| Formula | Space group | Case | Functional | Volume [Å³ per atom] |
|---|---|---|---|---|
| Cd₂Zn₄S₃Te₃ | No. 8 | under biaxial strain of +2% in the (001) plane | Stillinger-Weber (force field) | 26.0 |
| TiMoS₂Se₂ | No. 156 | uniaxial strain ε = +1.5% along [112̄0] | DFT (LDA) | 18.8 |